According to BEEF-vdW, Hf₃ZrNi₂Ge₂Si₂ (space group Cm) (remark: doubtful: it includes the strain energy of another functional's geometry) has a formation energy referenced to the C2/m phases of Hf₂NiGeSi and Zr₂NiGeSi of 4.631 meV per atom.